We ran LDA on C6 Nb3 Ta2 Ti1 (Pm) (-2.4% strain applied along the [010] axis) and found that its density of states within about 0.4 eV of the Fermi level is 0.339 states/eV per atom.